compound  symmetry  method  B0 [GPa]
CaSc2Pt3  P4/mmm, no. 123  MACE-MPA-0 (machine-learned potential)  92
NbWRuC3  Cm  GGA-PBEsol  354